Simulation summary

* monoclinic AlRhCl6 in C2, monoclinic: r2SCAN+rVV10 area-normalized exfoliation energy 13.2 meV/Å², per-atom exfoliation energy 50 meV per atom, monolayer IP 7.26 eV, electron affinity E_EA of the free-standing monolayer 4.84 eV, vertical distance between the top and bottom atoms of a layer 2.65 Å
* In0.625Ga0.375Se in P-6m2, random alloy: r2SCAN+rVV10 alloy mixing energy E_mix 12.4 meV per atom, Ω (regular solution model) 0.105 eV per shared site, D_calc 5.32 g/cm^3, (V − V_Vegard)/V_Vegard 0.4 %
* Ti6Ga2O in Fm-3m, (111) surface, ending in half a plane of O over Ti3Ga, from the bulk band edges: DFT-r2SCAN valence band maximum below the vacuum level 4.5 eV
* Cd7ZnTe8 in F-43m, Li on Cd's site, site 24g at 0.0 0.25 0.25, in the growth that favours it most: r2SCAN+rVV10 with HSE06 band edges formation energy E_f of the defect with charge +1 for a Fermi level at the top of the valence band 1.21 eV, formation energy E_f of the defect with charge 0 for a Fermi level at the top of the valence band 0.87 eV, formation energy E_f of the defect with charge -1 for a Fermi level at the top of the valence band 0.95 eV
* 2H-MoS2 in P6_3/mmc, hexagonal, complex formed by a Mo-site vacancy and a S-site vacancy (V_Mo–V_S): DFT-r2SCAN pair binding energy for V_Mo^{×} + V_S^{×} -> (V_Mo–V_S)^{×} (positive means attraction) 2.20 eV, pair binding energy for V_Mo′ + V_S′ -> (V_Mo–V_S)′′ (positive means attraction) 2.18 eV
* monoclinic CaH2P2O7 in C2/c, monoclinic, substitutional S impurity at the O site (S_O), site 4e at 0 0.53 0.25: r2SCAN with HSE06 band edges (remark: further charges may be stable) ZPL position for electron capture by a center of charge +1 6.41 eV, reorganization energy for electron capture by the q = +1 defect 1.20 eV, avg. phonon energy (e⁻ capture at q = +1) 100 meV, lower-bound Huang-Rhys factor for capture of an electron by the defect with charge +1 12.0, classical NMP barrier (e⁻ capture, initial charge state +1) 5.63 eV, luminescence peak if a centre of charge +1 captures an electron radiatively 5.20 eV
* triclinic AlVO3 in P-1, triclinic, (010) slab, O termination above Al, from the bulk band edges: DFT-HSE06 conduction band minimum below the vacuum level 3.9 eV
* orthorhombic CuHgSCl in Pmma, orthorhombic, (010) slab, CuCl termination above HgS, from the bulk band edges: r2SCAN+rVV10 conduction band minimum below the vacuum level 4.7 eV